DFT results

Calculations on the reaction O-H* + Si(OMe)4 + MeNH2 → O-Si(OMe)3* + MeOH + MeNH2 (first ligand exchange) on α-cristobalite SiO2(101) at a hydroxyl coverage of 4.9 nm⁻² (one OH per silanol Si) (1.63 nm² cell) with HSE06-D3(BJ)//r²SCAN+rVV10 (remark: not checked against measurements) yield a co-adsorption energy of both molecules before reaction, negative if bound of -1.91 eV, an energy of the separated products relative to the separated reactants of -0.81 eV, an E_rxn at the preferred site among those considered (non-interacting reactants to non-interacting products) of -0.98 eV, a reaction energy from isolated reactants to adsorbed products (before desorption) of -2.30 eV and an E_des (both gaseous products) of 1.48 eV.